C5H16N2O10Te2V2 (No. 2) by r2SCAN+U+rVV10 → mean Bader atomic volume of nitrogen 12.7 Å^3, mean Bader atomic volume of hydrogen 5.2 Å^3, mean Bader atomic volume of vanadium 7.5 Å^3, mean Bader atomic volume of carbon 8.3 Å^3, mean Bader atomic volume of oxygen 16.4 Å^3, mean Bader atomic volume of tellurium 17.1 Å^3
BaNb7O9 (No. 123) by r²SCAN → mean Bader atomic volume of barium 22.1 Å^3, mean Bader atomic volume of niobium 13.0 Å^3, mean Bader atomic volume of oxygen 11.9 Å^3
Na3Sr2EuBiSb2 (No. 38) by r2SCAN+rVV10 → mean Bader atomic volume of sodium 10.3 Å^3, mean Bader atomic volume of strontium 23.0 Å^3, mean Bader atomic volume of europium 25.7 Å^3, mean Bader atomic volume of bismuth 64.8 Å^3, mean Bader atomic volume of antimony 57.8 Å^3
K3(BF4)F2 (No. 36) by r²SCAN → mean Bader atomic volume of potassium 20.1 Å^3, mean Bader atomic volume of boron 1.0 Å^3, mean Bader atomic volume of fluorine 16.7 Å^3
La8IrZn2 (No. 12) by r²SCAN → mean Bader atomic volume of lanthanum 29.7 Å^3, mean Bader atomic volume of iridium 35.7 Å^3, mean Bader atomic volume of zinc 31.4 Å^3
C9H3DyO6 (No. 95) by r2SCAN+rVV10 → mean Bader atomic volume of dysprosium 13.8 Å^3, mean Bader atomic volume of hydrogen 6.0 Å^3, mean Bader atomic volume of carbon 9.0 Å^3, mean Bader atomic volume of oxygen 16.1 Å^3
Li5InSe4 (No. 59) by r²SCAN → mean Bader atomic volume of lithium 4.0 Å^3, mean Bader atomic volume of indium 20.6 Å^3, mean Bader atomic volume of selenium 45.4 Å^3
Cu3Al (No. 166) by r²SCAN → mean Bader atomic volume of copper 13.3 Å^3, mean Bader atomic volume of aluminum 8.8 Å^3
La2MgPt3Al4 (No. 115) by r²SCAN → mean Bader atomic volume of lanthanum 22.0 Å^3, mean Bader atomic volume of magnesium 6.7 Å^3, mean Bader atomic volume of platinum 35.0 Å^3, mean Bader atomic volume of aluminum 11.7 Å^3
CaZrPt (No. 129) by r²SCAN → mean Bader atomic volume of calcium 16.8 Å^3, mean Bader atomic volume of zirconium 16.8 Å^3, mean Bader atomic volume of platinum 43.3 Å^3
CaAu2Sb (Pmmm) by r²SCAN → mean Bader atomic volume of calcium 13.5 Å^3, mean Bader atomic volume of gold 26.1 Å^3, mean Bader atomic volume of antimony 27.5 Å^3
BaSr3 (P2/m) by r²SCAN → mean Bader atomic volume of barium 54.0 Å^3, mean Bader atomic volume of strontium 60.9 Å^3
InAlS3 (Cmc21) by r2SCAN+rVV10 → mean Bader atomic volume of indium 14.9 Å^3, mean Bader atomic volume of aluminum 5.4 Å^3, mean Bader atomic volume of sulfur 30.3 Å^3
NaYAt4 (No. 10) by r2SCAN+rVV10 → mean Bader atomic volume of sodium 10.1 Å^3, mean Bader atomic volume of yttrium 16.8 Å^3, mean Bader atomic volume of astatine 55.7 Å^3
Rb4TeSe (P4/mmm) by r2SCAN+rVV10 → mean Bader atomic volume of rubidium 32.5 Å^3, mean Bader atomic volume of tellurium 67.6 Å^3, mean Bader atomic volume of selenium 55.6 Å^3
FePt2 (I4/mmm) by r²SCAN → mean Bader atomic volume of iron 9.6 Å^3, mean Bader atomic volume of platinum 16.8 Å^3